* RaAl4 [I4/mmm]: DFT-r2SCAN ΔE_f -0.19 eV/atom
* Pb2CoNbO6 [I4mm]: r2SCAN+U maximum local magnetic moment 2.77 Bohr magnetons, μ_0M_s 0.00 T, magnetic energy difference ΔE = E_other − E_FM (lowest-energy other order) -15 meV per magnetic atom
* δ′-niobium mononitride [P6_3/mmc]: DFT-PBE D_calc 8.27 g cm⁻³, E_hull (compound itself excluded from the hull) 21 meV per atom, cohesion energy 7.25 eV/atom, total density of states (TDOS) at E_F 0.20 per eV per atom [measured: NbN (hexagonal): density = 8.43 g/cm³; NbN (phase not stated): cohesive energy = 347 kcal/mol]
* BeCN2 [Pbcm]: r2SCAN+rVV10 net spin moment 0.00 μ_B/atom